Computed values

Compound & Symmetry & Case & Functional & Remark & Result & experiment \\
\hline
cubic KCl (100) on a tetragonal CaCrO4 (100) substrate, lattice match 2 & - & - & r2SCAN+rVV10 & - & work of separation per unit area 0.317 J m-2; shortest distance across the interface 2.68 angstrom; interface dipole barrier -0.565 eV & - \\
cubic TiN (100) on a hexagonal Zr (10-11) substrate, lattice match 3 & - & - & r2SCAN+rVV10 & - & work of separation per unit area 2.93 J m-2; shortest distance across the interface 2.19 angstrom; contact potential difference Φ(film) − Φ(substrate) -1.03 eV & - \\
cubic YIr2 (110) on a cubic TiN (100) substrate & - & - & r2SCAN+rVV10 & - & work of separation per unit area 2.66 J m-2; shortest distance across the interface 2.09 angstrom; contact potential difference Φ(film) − Φ(substrate) 1.74 eV & - \\
hexagonal V2AlC (0001) on an orthorhombic BiVO4 (001) substrate & - & - & r2SCAN+rVV10 & this method failed a lab check: work of separation & work of separation per unit area 3.13 J m-2 & - \\
rhombohedral ZnSnO3 (11-20) on a tetragonal MgF2 (100) substrate & - & - & r2SCAN+rVV10 & - & work of separation per unit area 2.15 J m-2; shortest distance across the interface 1.96 angstrom; interface dipole barrier -0.185 eV & - \\
hexagonal Re (10-11) contact to monoclinic AlGa3N4 (010) [wurtzite (11-20)] & - & - & r2SCAN+rVV10 with HSE06 band edges & this method failed a lab check: a barrier's change between two metals on one substrate & Φ_Bn 1.38 eV; Φ_Bp 2.35 eV & Re on Al0.25Ga0.75N: Schottky barrier for electrons 1.68 eV (film, strained layer on GaN with 2DEG) \\
P21/c Pb2O3(100) on F-43m BeTe(110) & - & - & r2SCAN+rVV10 with HSE06 band edges & - & valence-band edge of the film above that of the substrate -1.76 eV; conduction-band edge of the film above that of the substrate -2.15 eV & - \\
W3Al gate electrode on Al2O3 & - & - & r²SCAN & a learned potential made the glass; this method failed a lab check: effective work function on HfO₂ & WF_eff 3.82 eV & - \\
Ca5Ge3 on a Si (001) substrate & - & - & r²SCAN & - & areal energy density of the interface 0.155 J m-2 & - \\
orthorhombic SrNbO3 (101) on a cubic Au (100) substrate, lattice match 2 & - & - & r2SCAN+rVV10 & - & work of separation per unit area 1.82 J m-2; shortest distance across the interface 3.22 angstrom; contact potential difference Φ(film) − Φ(substrate) -3.42 eV & - \\
tetragonal ZnSnAs2 (110) on a trigonal SiO2 (10-11) substrate, lattice match 2 & - & - & r2SCAN+rVV10 & - & shortest distance across the interface 1.77 angstrom & - \\
tetragonal SrTiN2 (001) on a cubic BaSnO3 (100) substrate & - & - & r2SCAN+rVV10 & - & work of separation per unit area 1.35 J m-2; shortest distance across the interface 2.45 angstrom; interface dipole barrier -2.60 eV & - \\
Mn gate electrode on HfO2 & - & - & r2SCAN with HSE06 band edges & a learned potential made the glass; doubtful & Φ_Bp 3.83 eV & - \\
trigonal BaMg2As2 (0001)/cubic SrTiO3 (100) heterojunction, lattice match 2 & - & - & r2SCAN+rVV10 with HSE06 band edges & - & valence-band edge of the film above that of the substrate 2.80 eV; conduction-band edge of the film above that of the substrate 1.04 eV & - \\
cubic LiF (100)/tetragonal LaOF (100) heterojunction, lattice match 2 & - & - & r2SCAN+rVV10 with HSE06 band edges & - & valence-band edge of the film above that of the substrate -3.12 eV; conduction-band edge of the film above that of the substrate 2.34 eV & - \\
AlN/In0.25Ga0.75N heterojunction on a (0001) GaN substrate & - & - & HSE06 + spin-orbit coupling & - & conduction-band edge of the second layer above that of the first layer -2.02 eV; calculated E_g(first layer) 5.08 eV; calculated E_g(second layer) 2.30 eV & - \\
single-layer WSi2N4/PtTe2 & - & - & r2SCAN+rVV10 & - & W_ad (unrelaxed) 0.274 J m-2; equilibrium interlayer distance d_eq 3.54 angstrom; work function Φ of the contact 4.42 eV; vacuum-level shift ΔE_vac upon sheet adsorption -0.184 eV & - \\
cubic Pt (100) contact to trigonal Sm2O2Se (01-11) & - & - & r2SCAN+rVV10 with HSE06 band edges & this method failed a lab check: a barrier's change between two metals on one substrate; 4f levels left out & Φ_Bn 2.00 eV; Φ_Bp 0.969 eV & - \\
hexagonal Nb4AlC3 (0001) contact to orthorhombic BiNbO4 (010) & - & - & r2SCAN+rVV10 with HSE06 band edges & this method failed a lab check: a barrier's change between two metals on one substrate & Φ_Bn 0.162 eV; Φ_Bp 3.98 eV & - \\
orthorhombic PdF4 (100)/hexagonal MoS2 (0001) heterojunction & - & - & r2SCAN+rVV10 with HSE06 band edges & - & valence-band edge of the film above that of the substrate -1.88 eV; conduction-band edge of the film above that of the substrate -0.372 eV & - \\
cubic PrMg (110) on a trigonal La2O2Se (0001) substrate, lattice match 4 & - & - & r2SCAN+rVV10 & - & shortest distance across the interface 2.09 angstrom; interface dipole barrier 1.28 eV & - \\
hexagonal NbN (10-10) on a trigonal Ba5Nb4O15 (0001) substrate & - & - & r2SCAN+rVV10 & - & shortest distance across the interface 3.00 angstrom; interface dipole barrier 0.645 eV & - \\
Hf2TiN2 & No. 71 & (011) surface plane & r²SCAN & - & specific surface energy 2.25 J m-2 & - \\
cubic Cu (111) contact to trigonal Mg4Nb2O9 (0001) & - & - & r2SCAN+rVV10 with HSE06 band edges & this method failed a lab check: a barrier's change between two metals on one substrate & Φ_Bn 2.13 eV; Φ_Bp 3.11 eV & - \\
cubic TiN (100) on a tetragonal K2PdCl4 (001) substrate & - & - & r2SCAN+rVV10 & - & shortest distance across the interface 2.32 angstrom; interface dipole barrier -0.0773 eV & - \\
orthorhombic CsO (013) on a hexagonal MoTe2 (0001) substrate, lattice match 2 & - & - & r2SCAN+rVV10 & - & work of separation per unit area 0.227 J m-2; shortest distance across the interface 3.67 angstrom; interface dipole barrier -3.15 eV & - \\
Si0.90625Sn0.09375/Si heterojunction on a (001) Ge substrate & - & - & HSE06 + spin-orbit coupling & - & conduction-band edge of the second layer above that of the first layer -0.198 eV; valence-band edge of the first layer above that of the second layer 0.105 eV; calculated E_g(second layer) 0.469 eV & - \\
BeIn gate electrode on HfO2 & - & - & r2SCAN with HSE06 band edges & a learned potential made the glass; doubtful & Φ_Bp 4.24 eV & - \\
cubic LaPd3 (110) contact to TiO2 (101) [I41/amd] & - & - & r2SCAN+rVV10 with HSE06 band edges & this method failed a lab check: a barrier's change between two metals on one substrate & Φ_Bn 0.152 eV; Φ_Bp 3.44 eV & - \\
P4/mmm NbIr(101) on R-3 CaSnO3(0001) & - & - & r2SCAN+rVV10 & - & shortest distance across the interface 2.32 angstrom; interface dipole barrier 4.11 eV & - \\
tetragonal Ni3P (100) on a TiO2 (100) [P42/mnm] substrate, lattice match 2 & - & - & r2SCAN+rVV10 & - & shortest distance across the interface 1.82 angstrom; interface dipole barrier -0.693 eV & - \\
Be3Au gate electrode on HfO2 & - & - & r²SCAN & a learned potential made the glass; this method failed a lab check: effective work function on HfO₂ & WF_eff 3.58 eV & - \\